the reaction Ru(PF3)2* → Ru(PF3)* + PF3* on Al-terminated RuAl(100) | harmonic transition-state theory on RPBE//rev-vdW-DF2 | log10(k_1/s⁻¹), forward step, T = 200 °C: -4.8 | log10(k_1/s⁻¹), forward step, T = 300 °C: -1.5 | log10(k_1/s⁻¹), forward step, T = 400 °C: 0.9
amorphous Al2O3 surface bearing 7.2 OH groups per nm², reaction [C4H12NSi]* + Mo(MeCp)(CO)2(NO) → [C4H12NSi]Mo(MeCp)(CO)(NO)* + CO (Mo(MeCp)(CO)2(NO) = dicarbonyl(methylcyclopentadienyl)(nitrosyl)molybdenum) at a full inhibitor layer of bis(dimethylamino)dimethylsilane (bound by SiMe2(NMe2)2 + H* → SiC4H12N* + C2H7N; 1.8 per nm²), 1.11 nm² of surface per supercell | ωB97M-V//r2SCAN+rVV10 (remark: not checked against measurements; one patch of a glass that a learned potential made; the slab has a lower form) | ΔE, separated reactants → adsorbed products: 0.28 eV | energy of the separated products relative to the separated reactants: 0.47 eV
the reaction MoO2Cl* → MoOCl* + O* on Mo(110) | harmonic transition-state theory on optB88-vdW//rev-vdW-DF2 (remark: the same calculation in rev-vdW-DF2 missed its lab check on barriers) | log10(k_1/s⁻¹), forward step, T = 200 °C: 9.1 | log10(k_1/s⁻¹), forward step, T = 300 °C: 9.8 | log10(k_1/s⁻¹), forward step, T = 400 °C: 10.3 | log10(k_rev/s⁻¹) at 300 °C, per site at unit coverages: 4.3
reaction Ir(EtCp)(chd)* + O* → Ir(cyclo[C(CHCH3)CHCHCHCH])(chd)* + OH* on Ir(211), chd: 1,3-cyclohexadiene | r2SCAN+rVV10//rev-vdW-DF2 (remark: this method puts whole depositions too far uphill) | reaction energy at infinite separation of the adsorbed species: -0.98 eV
aqueous cleavage of the Si-H bond of Si(OH)-H on an edge of a ten-atom cage cut from silicon and capped with H, as on a (100) face (a cluster model of silicon) by water, 3 additional explicit water molecules, pure water, associative mechanism | LC-ωPBE-D3(BJ)/SMD//B3LYP-D4 (remark: this method missed its lab check) | G_rel of the reactant complex (RC) at 25 °C, with the infinitely separated reactants set to zero: 9.9 kJ mol⁻¹ | relative Gibbs energy of the intermediate adduct (25 °C, separated reactants taken as zero): 93.7 kJ mol⁻¹ | Gibbs free energy of TS2 (Si–H cleavage and 2 H transfers) relative to the separated reactants at 25 °C: 104.5 kJ mol⁻¹ | product-complex free energy at 25 °C, referenced to the free reactants: -59.9 kJ mol⁻¹
hydroxyl-terminated monoclinic HfO2 (-111) (terminal OH: 2.3 nm⁻², bridging OH: 2.3 nm⁻², H2O: 2.3 nm⁻²), surface O atom (bonded to 4 Hf; 3.0 Å below the surface's top heavy atom; one of 6 alike) | r2SCAN+rVV10 | shortest O-Hf bond distance: 2.11 Å | longest O–Hf bond length: 2.23 Å
Al(CH3)3Cl on Cu(111) | rev-vdW-DF2 (remark: this method missed its lab check) | formation energy relative to Al(s), CH4(g), HCl(g) and H2(g): 0.29 eV
elementary step SiCl2* + * → SiCl* + Cl* on C54-TiSi2(111) with Si termination | RPBE//rev-vdW-DF2 (remark: the saddle has no imaginary mode on a rigid slab; the surface itself rearranges) | activation energy from the adsorbed reactant: 0.75 eV | E_a,app (from the gas-phase reactant): -0.51 eV